| Compound | Symmetry | System | Functional | Remark | Result |
|---|---|---|---|---|---|
| LaLuO₃ (perovskite) | - | film orientation: (110), biaxial strain: 0%, SG: P-1 | DFT (PBEsol) | not checked against measurements; 4f levels left out | calculated band gap 4.5 eV |
| an O vacancy with added NH near the interface of amorphous HfO2 on amorphous SiO2 | - | 0.3 Å into the amorphous HfO2 from interface 1 | HISS | one site in one model; not checked against measurements | binding energy (positive if bound) relative to a free NH radical (charge +1 before and after) 4.77 eV; binding energy (positive if bound) relative to a free NH radical (charge 0 before and after) 6.20 eV |
| molybdenite (molybdenum(IV) sulfide) | P6₃/mmc, hexagonal | (Cl_S–Ti_Mo) defect complex, 2H polytype, at the measured lattice, charge -1, atom: Cl with 1 Ti at 2.47 Å, 2 Mo at 2.47 Å and 2 S at 3.12 to 3.18 Å, part of the defect | r2SCAN meta-GGA | - | Bader charge of Cl (ground state) -0.55 e |
| gallium(III) arsenide | - | Pt_Ga defect, most stable configuration of each charge state | DD-r2SCAN | the spin is unsure | transition level above valence band (+1/0) 0.18 eV; pressure coefficient of the transition level's height above the valence band (+1/0) 3 meV/GPa; pressure coefficient of the transition level's depth below the conduction band (+1/0) 110 meV/GPa |
| polar orthorhombic (Pca21) ZrO2 with Ga on 6.25% of the cation sites and compensating vacancies on 1.56% of the O sites | - | (001) film at 0% biaxial strain, one quasi-random Zr30Ga2O63 cell, uniform polarization reversal with oxygen crossing the cation planes, through Pbcm | r2SCAN+rVV10 | this method missed its lab check; real films switch at far lower fields | intrinsic coercive field from the path's steepest slope (forward) 15.0 MV/cm; intrinsic coercive field from the path's steepest slope (backward) 12.5 MV/cm |
| reaction HfH(cyclo[CCHCHCHCH])(NH)* → Hf(cyclo[CCHCHCHCH])(NH)* + H* on Hf/N-terminated HfN(100) | - | - | harmonic transition-state theory on RPBE//rev-vdW-DF2 | - | log10 of the forward rate constant in s⁻¹ (200 °C) 0.7; log10 of the forward rate constant in s⁻¹ (300 °C) 3.0; log10 of the forward rate constant in s⁻¹ (400 °C) 4.6; log10 of the backward rate constant in s⁻¹ (300 °C, per site at unit coverages) 9.1 |
| Ge(110) surface with all other surface sites capped by H | - | reaction In(CH3)3(g) → In(CH3)2* + CH3* (dissociative adsorption) at two bonded surface atoms (bare Ge and bare Ge), surface cell area 1.36 nm² | HSE06-D3(BJ)//r2SCAN+rVV10 with a ωB97M-V cluster correction | not checked against measurements | adsorption energy before reaction (negative if bound) -0.79 eV; reaction energy (from the separated reactants to the product) -2.60 eV |
| a-In-Ga-O (cation ratio In:Ga = 1:2) | - | O atom (bonded to 3 Ga at 1.81 to 2.04 Å), pristine, quenched model 5 | LAK on r2SCAN geometries | such values missed their lab check; a learned potential made the glass | quadrupole coupling C_Q of ¹⁷O 5.33 MHz |
| adatom of hydrogen on the (111)-oriented molybdenum surface | - | weakest-bound of 5 H_ads per cell (9.7 nm⁻²), lowest-energy site, the rest coadsorbed | rev-vdW-DF2 | - | height of H above the clean surface's top atoms 0.34 Å; distance from H to the nearest Mo 1.90 Å; distance from H to the nearest other H of the layer 2.56 Å; Bader charge of H -0.41 e |
| gallium(III) nitride | - | (Be_Ga–Fe_Ga) defect complex, charge 0, spin 3, about C1 symmetry, nucleus: Ga with 4 N at 1.93 to 1.95 Å, 3.16 Å from the atom with the most spin | HSE06 hybrid DFT | a state with opposed spins is lower; not HSE06's ground state; the isotropic part lacks core polarization | principal ⁶⁹Ga hyperfine value (smallest in size) -9.66 MHz; principal ⁶⁹Ga hyperfine value (middle in size) -11.6 MHz; principal ⁶⁹Ga hyperfine value (largest in size) -12.3 MHz |
| purple gold | Fm-3m, cubic | V_Al–Br complex, bromine with 4 Au and 6 Al in its coordination shell | r2SCAN meta-GGA | rough, from a coarse k-mesh | relaxation volume 11.8 Å³ |
| rupture of the Si–Si bond in SiF₃-SiH₃ (a cluster representing silicon) by hydrolysis in aqueous medium with H₃PO₄ as promoter | - | associative pathway, 3 additional explicit waters, etchant concentration 1 mol/L | LC-ωPBE-D3(BJ)/SMD//B3LYP-D4 | this method missed its lab check | Gibbs energy of the reactant complex relative to the separated reactants (25 °C) 18.8 kJ/mol; Gibbs energy of the first transition state relative to the separated reactants (Si-O forms and 2 H transfers, 25 °C) 38.1 kJ/mol; Gibbs energy of the intermediate relative to the separated reactants (adduct, 25 °C) 16.3 kJ/mol; Gibbs energy of the second transition state relative to the separated reactants (Si-Si breaks and 2 H transfers, 25 °C) 130.4 kJ/mol; Gibbs energy of the product complex relative to the separated reactants (25 °C) -81.0 kJ/mol |
| reaction Ru(cymene)(chd)* → Ru(cyclo[CH2CHCHCHCHCH])(cymene)* + H* on Ru(0001) precovered with 5.7 CO per nm² | - | 1.59 nm² cell, chd: 1,3-cyclohexadiene, cymene: p-cymene | harmonic transition-state theory on r2SCAN+rVV10//rev-vdW-DF2 | the same calculation in rev-vdW-DF2 missed its lab check on clean surfaces' barriers; any barrier to entering the layer is left out; may be too fast, as any rise to the separated fragments isn't counted | log10 of the reaction probability per collision from the gas (300 °C, if the layer doesn't block it) 0.0 |
| initially bare CoSi2(111), ending in a Si-Co-Si trilayer, after adsorbing 8.2 S per nm² | - | reaction 1/2 S2(g) → S(surface), 1.10 nm² cell | RPBE//r2SCAN+rVV10 | not checked against measurements; a rebuilt layer, which a real surface needn't reach | mean reaction energy (from zero up to this coverage) -1.59 eV; mean reaction energy (from 3.6 per nm² up to this coverage) -1.63 eV |
| zinc(II) oxide | - | Mo_Zn defect, charge +3, spin 1/2, about Cs symmetry, nucleus: O with 1 Mo at 1.86 Å and 3 Zn at 2.10 to 2.20 Å, 1.86 Å from the atom with the most spin, mean of 2 alike | r2SCAN on HSE06 geometries | - | quadrupole coupling eQVzz/h of ¹⁷O 2.64 MHz; net spin on the atom (in its Voronoi cell) 0.051 electrons |
| a Ge vacancy near the interface of SiO2 on Si0.75Ge0.25(110) strained to Si | - | 2.8 Å into the Si0.75Ge0.25 from interface 1, at a site bonded to 4 Si, Fermi level at the VBM of Si0.75Ge0.25, against Ge | HSE06 hybrid DFT | one site in one model; a nearby site is lower; a lower state of another sort isn't counted; not checked against measurements | formation energy (charge +1) 4.48 eV; formation energy (charge -2) 5.30 eV |
| Si dangling bond (backed by two N and one O) with an added OH near the Si₂N₂O/Si(001) interface | - | 3.4 Å deep in a-Si₂N₂O, measured from interface 2 | r2SCAN meta-GGA | one site in one model; the site was built around H, so may be tight; a lower structure may be missing; the passivant also bonds to other atoms; not checked against measurements | passivation reaction energy (negative if exothermic) exchanging atoms with O2 molecules and H2 molecules (Fermi level at mid-gap of Si) -3.38 eV; passivation reaction energy (negative if exothermic) from H2O, releasing 1/2 H2 (Fermi level at mid-gap of Si) -0.90 eV |
| bare NiSi(010), in the setting Pnma, whose b is the shortest axis | - | N atom (bonded to 2 C and Zr, and to Si of the surface; one of 2 alike) of intact adsorbed ZrCp(NMe2)3, coverage 0.44 per nm² | r2SCAN ΔSCF on r2SCAN+rVV10 geometries | its lab check passed, but had no case like this; the thin slab distorts; the surface is metastable, as it has a lower form; partly dissociated, with a bond stretched by over 18% | core-level N 1s binding energy (from the Fermi level, calibrated to one measured line) 398.94 eV |
| α-cristobalite SiO2(101) with 4.9 single silanols per nm² | - | band of the bend of OH bonded to Hf and Si (one mode per cell) at the reacting site before the step O-HfI3* + H2O → O-HfI2(OH)* + HI (earlier: HfI4 binds at O-H and loses I as HI), 1.6 nm² cell | r2SCAN+rVV10 | such values missed their lab check in r2SCAN+rVV10 | harmonic wavenumber 1153 cm-1; harmonic wavenumber with D in place of H 873 cm-1 |
| clean Co(0001) single-crystal surface | - | ordered monolayer of the phosphonic acid C18H39O3P (R-PO(OH)2 → RPO3H* + ½ H2, R = octadecyl), grafting density 3.17 molecules/nm², 1 per simulation cell | r2SCAN+rVV10 on rev-vdW-DF2 geometries | not checked against measurements; uncertain by about 0.2 μB | change in the ferromagnetic slab's spin moment on coating 0.4 μB per molecule |
| clean α-Al₂O₃(0001) slab | - | Cl atom (bonded to Sn; one of 2 alike) of intact adsorbed SnCl4, adsorbed at an areal density of 0.73/nm² | HSE06 ΔSCF on r2SCAN+rVV10 geometries | its lab check passed, but had no case like this; partly dissociated, with a bond stretched by over 18%; at best metastable, as a reacted form is lower | core-level Cl 2p3/2 binding energy (from the vacuum level of the adsorbate-free surface, calibrated to one measured line) 203.09 eV |
| silicon carbide | P6₃mc, hexagonal | substitutional F on the C site at the Si core of the basal 90° Shockley partial dislocation, 4H polytype, Burgers vector 1/3⟨1-100⟩, line along ⟨11-20⟩, glide plane (0001), core structure: glide set, with the single-period reconstruction, one defect per 12.3 Å of line | r2SCAN meta-GGA | this method missed its lab check in Si; the clean core has a lower form, which was corrected for | binding energy to the dislocation (positive if they attract, Fermi level 0.51 eV above the valence band) 1.80 eV; binding energy to the dislocation (positive if they attract, Fermi level 2.07 eV above the valence band) 2.86 eV |
| vapor-phase V(NCO)₄ splitting into neutral V(NCO)₃ and NCO fragments | - | - | B2GP-PLYP-D3(BJ)//ωB97X-D3(BJ) | not checked against measurements; a structure keeps a stray imaginary mode | bond dissociation energy at 0 K 3.58 eV |
| La+Nb co-substituted ZrO₂ with the tetragonal P42/nmc structure (cation-site fractions: 6.25% La, 6.25% Nb) | - | epitaxially strained to the (001) plane of the polar phase at 0% biaxial strain, in its own lowest-energy orientation, single Zr₂₈La₂Nb₂O₆₄ SQS | r2SCAN meta-GGA | the same calculation in r2SCAN+rVV10 missed its lab check | energy relative to the polar Pca21 film 7.4 meV per formula unit |